First-principles data

Calculations on an In atom (bonded to 6 O; to 5 O without the defect; 3.42 Å from the defect) at an O vacancy holding two H (charge 0; as two H on metals; the missing O was bonded to 2 In and 2 Zn; nearest metals In at 1.9 Å, In at 2.2 Å, Zn at 2.3 Å, Zn at 2.3 Å and Ga at 3.4 Å) in amorphous InGaZnO4 of low density (5.24 g/cm³) with LAK on r²SCAN geometries (remark: such values missed their lab check, which had only other elements; a learned potential made the glass; the sign means little, as η is near 1) yield a ¹¹⁵In nuclear quadrupole coupling constant (C_Q) of 224 MHz.
With r²SCAN with semicore states, we obtain for an In atom (bonded to 5 O at 2.02 to 2.33 Å) in non-crystalline In–Ga–Zn oxide with [In]:[Ga]:[Zn] = 4:2:3 (quenched structure 3, no defects) (remark: such values missed their lab check, which had only other elements; a learned potential made the glass) a ¹¹⁵In nuclear quadrupole coupling constant (C_Q) of 211 MHz.
Calculations on an In atom (bonded to 6 O; to 5 O without the defect; 3.74 Å from the defect) at interstitial H (charge -1; as H on metal; nearest metals Zn at 1.7 Å, In at 1.9 Å, In at 2.6 Å, Zn at 2.7 Å and In at 3.0 Å) in non-crystalline In–Ga–Zn oxide with [In]:[Ga]:[Zn] = 2:1:1 with HSE06 on r²SCAN geometries (remark: such values missed their lab check, which had only other elements; a learned potential made the glass; usually not the lowest form at this charge) yield a ¹¹⁵In nuclear quadrupole coupling constant (C_Q) of -219 MHz.
Calculations on an In atom (bonded to 5 O; 2.44 Å from the defect) at interstitial H (charge +1; as a hydroxyl; nearest metals In at 2.4 Å, In at 2.5 Å, In at 2.6 Å, In at 2.8 Å and In at 3.3 Å) in amorphous indium-zinc oxide (5:1 In:Zn) with HSE06 on r²SCAN geometries (remark: such values missed their lab check, which had only other elements; a learned potential made the glass) yield a ¹¹⁵In nuclear quadrupole coupling constant (C_Q) of 177 MHz.
With DFT (r2SCAN), we obtain for an In atom (bonded to 5 O at 2.02 to 2.22 Å) in amorphous In-Ga oxide (In:Ga = 2:1) (defect-free, quenched sample 1) (remark: such values missed their lab check, which had only other elements; a learned potential made the glass) a ¹¹⁵In nuclear quadrupole coupling constant (C_Q) of 285 MHz and a η (EFG) of 0.31.
Calculations on an In atom (bonded to 6 O at 2.08 to 2.32 Å) in amorphous In-Ga-Zn oxide (In:Ga:Zn = 3:1:2) (defect-free, quenched sample 4) with LAK on r²SCAN geometries (remark: such values missed their lab check, which had only other elements; a learned potential made the glass) yield a ¹¹⁵In nuclear quadrupole coupling constant (C_Q) of -149 MHz.
Calculations on an In atom (bonded to 6 O; to 5 O without the defect; 3.76 Å from the defect) at interstitial H (charge -1; as a hydroxyl; nearest metals In at 2.6 Å, In at 2.6 Å, In at 2.8 Å, In at 2.9 Å and In at 3.0 Å) in non-crystalline In–Ga–Zn oxide with [In]:[Ga]:[Zn] = 10:1:1 with HSE06 on r²SCAN geometries (remark: such values missed their lab check, which had only other elements; a learned potential made the glass; it may ionize in a larger cell; metals trap two of the electrons, and in HSE06 such forms are almost never as stable as charge +1; includes a lasting rearrangement of the glass) yield a ¹¹⁵In nuclear quadrupole coupling constant (C_Q) of 113 MHz.
Calculations on an In atom (bonded to 6 O; 3.26 Å from the defect) at an O vacancy (charge 0; the missing O was bonded to 3 In; nearest metals In at 1.4 Å, In at 2.1 Å, In at 2.4 Å, In at 3.3 Å and In at 3.3 Å) in amorphous indium-zinc oxide (2:1 In:Zn) with LAK on r²SCAN geometries (remark: such values missed their lab check, which had only other elements; a learned potential made the glass) yield a ¹¹⁵In nuclear quadrupole coupling constant (C_Q) of 178 MHz.
Calculations on an In atom (bonded to 6 O; 2.44 Å from the defect) at an O vacancy (charge +2; the missing O was bonded to 2 In and 2 Zn; nearest metals Zn at 2.0 Å, In at 2.4 Å, In at 2.4 Å, Zn at 3.0 Å and Ga at 3.4 Å) in non-crystalline In–Ga–Zn oxide with [In]:[Ga]:[Zn] = 1:1:2 with HSE06 on r²SCAN geometries (remark: such values missed their lab check, which had only other elements; a learned potential made the glass; includes a lasting rearrangement of the glass) yield a ¹¹⁵In nuclear quadrupole coupling constant (C_Q) of -275 MHz.
Calculations on an In atom (with a share of the trapped electrons; neighbours O at 2.08, 2.12, 2.22 and 2.33 Å; nearest metal In at 2.79 Å; 2.96 Å from the defect) at interstitial H (charge -1; as a hydroxyl; nearest metals Zn at 2.4 Å, Zn at 2.5 Å, Zn at 2.6 Å, Zn at 2.6 Å and Zn at 2.7 Å) in amorphous indium-zinc oxide (1:3 In:Zn) with HSE06 on r²SCAN geometries (remark: such values missed their lab check, which had only other elements; a learned potential made the glass; it may ionize in a larger cell; metals trap two of the electrons, and in HSE06 such forms are almost never as stable as charge +1) yield a ¹¹⁵In nuclear quadrupole coupling constant (C_Q) of 196 MHz and a η (EFG) of 0.69.
Calculations on an In atom (bonded to 5 O; to 6 O without the defect; 2.49 Å from the defect) at an O vacancy holding one H (charge +1; as H on metal; the missing O was bonded to 3 In and 1 Zn; nearest metals In at 1.9 Å, In at 2.5 Å, In at 2.5 Å, Zn at 2.6 Å and In at 3.3 Å) in non-crystalline In–Ga–Zn oxide with [In]:[Ga]:[Zn] = 5:1:3 with DFT (r2SCAN) (remark: such values missed their lab check, which had only other elements; a learned potential made the glass; includes a lasting rearrangement of the glass) yield a ¹¹⁵In nuclear quadrupole coupling constant (C_Q) of 227 MHz and a η (EFG) of 0.63.
With LAK on r²SCAN geometries, we obtain for an In atom (bonded to 5 O; 3.61 Å from the defect) at an O vacancy (charge +2; the missing O was bonded to 4 In; nearest metals In at 2.3 Å, In at 2.5 Å, In at 2.5 Å, In at 2.6 Å and In at 3.1 Å) in amorphous In₂O₃ (remark: such values missed their lab check, which had only other elements; a learned potential made the glass) a ¹¹⁵In nuclear quadrupole coupling constant (C_Q) of -213 MHz.
With DFT (r2SCAN), we obtain for an In atom (neighbours O at 2.05, 2.06, 2.08 and 2.09 Å; nearest metal In at 3.29 Å; 2.22 Å from the defect) at an O vacancy (charge +2; the missing O was bonded to 3 In and 1 Ga; nearest metals In at 2.2 Å, Ga at 2.3 Å, In at 2.5 Å, In at 2.6 Å and Ga at 3.8 Å) in amorphous indium-gallium oxide (1:1 In:Ga) (remark: such values missed their lab check, which had only other elements; a learned potential made the glass) a ¹¹⁵In nuclear quadrupole coupling constant (C_Q) of 220 MHz and a η (EFG) of 0.79.
With LAK on r²SCAN geometries, we obtain for an In atom (bonded to 6 O; 3.60 Å from the defect) at an O vacancy (charge +2; the missing O was bonded to 3 In; nearest metals In at 2.2 Å, In at 2.3 Å, In at 2.3 Å, In at 3.6 Å and In at 3.6 Å) in amorphous In-Ga oxide (In:Ga = 3:1) (remark: such values missed their lab check, which had only other elements; a learned potential made the glass) a ¹¹⁵In nuclear quadrupole coupling constant (C_Q) of 182 MHz.
Calculations on an In atom (bonded to 6 O; to 5 O without the defect; 2.61 Å from the defect) at interstitial H (charge +1; as a hydroxyl; nearest metals In at 2.6 Å, In at 2.6 Å, In at 3.0 Å, Ga at 3.2 Å and In at 3.8 Å) in non-crystalline In–Ga–Zn oxide with [In]:[Ga]:[Zn] = 3:1:1 with HSE06 on r²SCAN geometries (remark: such values missed their lab check, which had only other elements; a learned potential made the glass; the sign means little, as η is near 1) yield a ¹¹⁵In nuclear quadrupole coupling constant (C_Q) of 305 MHz.
With DFT (r2SCAN), we obtain for an In atom (bonded to 5 O at 2.07 to 2.31 Å) in non-crystalline In–Ga–Zn oxide with [In]:[Ga]:[Zn] = 2:2:1 (quenched structure 1, no defects) (remark: such values missed their lab check, which had only other elements; a learned potential made the glass) a ¹¹⁵In nuclear quadrupole coupling constant (C_Q) of -224 MHz and a η (EFG) of 0.75.
Calculations on an In atom (bonded to 6 O; 2.63 Å from the defect) at interstitial H (charge -1; as a hydroxyl; nearest metals Ga at 2.3 Å, In at 2.4 Å, Ga at 2.6 Å, Zn at 2.6 Å and In at 2.6 Å) in amorphous In-Ga-Zn oxide (In:Ga:Zn = 1:2:1) with LAK on r²SCAN geometries (remark: such values missed their lab check, which had only other elements; a learned potential made the glass; metals trap two of the electrons, and in HSE06 such forms are almost never as stable as charge +1; includes a lasting rearrangement of the glass) yield a ¹¹⁵In nuclear quadrupole coupling constant (C_Q) of 119 MHz.
Calculations on an In atom (bonded to 4 O; 3.60 Å from the defect) at an O vacancy (charge 0; the missing O was bonded to 1 In and 2 Ga; nearest metals Ga at 1.4 Å, In at 1.9 Å, Ga at 2.0 Å, In at 3.5 Å and In at 3.6 Å) in amorphous In-Ga-Zn oxide (In:Ga:Zn = 4:1:1) with HSE06 on r²SCAN geometries (remark: such values missed their lab check, which had only other elements; a learned potential made the glass) yield a ¹¹⁵In nuclear quadrupole coupling constant (C_Q) of -170 MHz.
With LAK on r²SCAN geometries, we obtain for an In atom (bonded to 5 O and 1 H; to 6 O without the defect; 1.86 Å from the defect) at an O vacancy holding one H (charge -1; as H on metal; the missing O was bonded to 2 In and 1 Ga; nearest metals Ga at 1.8 Å, In at 2.2 Å, In at 2.2 Å, Ga at 3.4 Å and In at 3.5 Å) in non-crystalline In–Ga–Zn oxide with [In]:[Ga]:[Zn] = 2:3:1 (remark: such values missed their lab check, which had only other elements; a learned potential made the glass; it may ionize in a larger cell; metals trap two of the electrons, and in HSE06 such forms are almost never as stable as charge +1; includes a lasting rearrangement of the glass) a ¹¹⁵In nuclear quadrupole coupling constant (C_Q) of -202 MHz.